formula; space group; theory; result
Pt₃GaB; P2₁/m, No. 11; r²SCAN; "2p orbital population per B atom (occupied states) 2.4; occupied B 2p band center relative to the Fermi level -5.61 eV"
Pd₂Ag₃Au; Cmmm, No. 65; r²SCAN; "4d orbital population per Pd atom (occupied states) 9.5; occupied Pd 4d band center relative to the Fermi level -1.98 eV; 4d orbital population per Ag atom (occupied states) 9.9; occupied Ag 4d band center relative to the Fermi level -4.40 eV; 5d orbital population per Au atom (occupied states) 9.8; occupied Au 5d band center relative to the Fermi level -4.10 eV"
MnNi₄Zn; C2/m, No. 12; r²SCAN; "3d orbital population per Mn atom (occupied states) 5.7; occupied Mn 3d band center relative to the Fermi level -2.68 eV; 3d orbital population per Ni atom (occupied states) 8.9; occupied Ni 3d band center relative to the Fermi level -1.89 eV; 3d orbital population per Zn atom (occupied states) 9.9; occupied Zn 3d band center relative to the Fermi level -7.44 eV"
Y3Ag5; P-62m; r²SCAN; "4d orbital population per Y atom (occupied states) 2.1; occupied Y 4d band center relative to the Fermi level -2.12 eV; 4d orbital population per Ag atom (occupied states) 9.8; occupied Ag 4d band center relative to the Fermi level -5.28 eV"
CrRhGeO₆; P4₂nm, No. 102; r2SCAN+U; "3d orbital population per Cr atom (occupied states) 4.0; occupied Cr 3d band center relative to the Fermi level -3.15 eV; 4d orbital population per Rh atom (occupied states) 6.9; occupied Rh 4d band center relative to the Fermi level -3.62 eV; 4s orbital population per Ge atom (occupied states) 0.6; occupied Ge 4s band center relative to the Fermi level -8.56 eV"
CaNi₂Al₃; P6/mmm, No. 191; r²SCAN; "3d orbital population per Ni atom (occupied states) 9.0; occupied Ni 3d band center relative to the Fermi level -2.02 eV; 3p orbital population per Al atom (occupied states) 2.5; occupied Al 3p band center relative to the Fermi level -3.27 eV"
inverse weberite MnFeF₅·2H₂O; -; r2SCAN+U; "3d orbital population per Mn atom (occupied states) 5.1; VBM-referenced center of mass of the occupied Mn 3d partial DOS -1.72 eV; 3d orbital population per Fe atom (occupied states) 5.5; VBM-referenced center of mass of the occupied Fe 3d partial DOS -6.98 eV; 2p orbital population per O atom (occupied states) 5.1; VBM-referenced center of mass of the occupied O 2p partial DOS -4.79 eV"
Hf₄Cu₂In₅; P2/m, No. 10; r²SCAN; "5p orbital population per In atom (occupied states) 2.2; occupied In 5p band center relative to the Fermi level -3.13 eV"